Simulation summary

Ge(111), with one Br on each top Ge atom, etch step (*Ge)3GeBr + H2O(g) + H2O(g) → (*Ge)3Ge(OH) + HBr(g) + H2O(g) (H2O replacing Br, with a second H2O as the proton's relay), 1.25 nm² cell by rev-vdW-DF2//r2SCAN+rVV10 (remark: r2SCAN+rVV10 missed its lab check on barriers; a higher saddle may lie on the way) -> activation energy from the adsorbed state 1.23 eV, energy of the transition state relative to the isolated reactants 0.76 eV, reverse activation barrier relative to the adsorbed products 0.84 eV